Simulation summary

1. Mn3Sn2S2 (R-3m, no. 166): r2SCAN meta-GGA stiffness coefficient c11 79.5 GPa, stiffness coefficient c12 10.5 GPa, stiffness coefficient c13 33.9 GPa, stiffness coefficient c33 122 GPa, stiffness coefficient c44 32.4 GPa, stiffness coefficient c14 2.7 GPa
2. Sn4GeS6 (Cc, no. 9): r²SCAN+rVV10 (remark: elastically unstable) stiffness coefficient c46 7.4 GPa